{"compound": "low-density amorphous InGaZnO₄ (4.75 g/cm³)", "system": "O atom (neighbours Ga at 1.94 Å (which has 4 O), Zn at 2.00 Å (4 O), In at 2.17 Å (5 O), In at 2.25 Å (5 O); 1.8 Å from the defect) at an O vacancy (charge +2; the missing O was bonded to 2 In and 1 Ga; nearest metals Ga at 1.7 Å, In at 2.5 Å, In at 2.7 Å, Zn at 3.1 Å and In at 3.4 Å), 1 eV broadening, energies calibrated against the measured ZnO peak", "method": "r2SCAN with half a core hole", "remark": "such values missed their lab check; a learned potential made the glass", "E_onset (O K-edge, σ = 0.25 Mb) [eV]": 532.00, "O K-edge absorption centroid position in the 528–548 eV window [eV]": 538.86, "O K-edge XANES peak energy (peak 1 of 3) [eV]": 534.5, "O K-edge absorption peak energy (2nd of 3 peaks) [eV]": 537.9, "O K-edge XANES peak position (peak 3 of 3) [eV]": 546.5}